* initially clean amorphous InGaZnO₄ with 3.4 O atoms per nm² each replaced by 2 Cl, reaction O(surface) + 2 HCl(g) → 2 Cl(surface) + H2O(g), 1.16 nm² cell: HSE06//r²SCAN+rVV10 (remark: not checked against measurements; a rebuilt layer, which a real surface needn't reach; one patch of a glass that a learned potential made) average reaction energy from zero to this coverage -2.19 eV, coverage-averaged reaction energy, 1.7 nm⁻² → this coverage -1.72 eV
* originally adsorbate-free Si(100) with buckled dimer rows in p(2×2) order, with 3.4 HCl nm⁻² added by adsorption, reaction HCl(g) → HCl(surface, split or whole), 1.18 nm² cell: HSE06//r²SCAN+rVV10 (remark: r2SCAN+rVV10 missed its lab check on metals) average reaction energy from zero to this coverage -2.82 eV, coverage-averaged reaction energy, 1.7 nm⁻² → this coverage -2.85 eV
* copper (111) surface, bare before adsorption, with 9.1 × 10¹⁴ H atoms/cm² adsorbed, reaction H(g) → H(surface), 0.66 nm² cell: rev-vdW-DF2//r²SCAN+rVV10 (remark: r2SCAN+rVV10 missed its lab check) average reaction energy from zero to this coverage -2.64 eV
* F-substituted m-ZrO₂(1̄11), initially bare, with 1.5 O per nm² removed and 2 F added for each, reaction O(surface) + F2(g) → 2 F(surface) + 1/2 O2(g), 1.33 nm² cell: r²SCAN+rVV10 (remark: not checked against measurements) average reaction energy from zero to this coverage -5.74 eV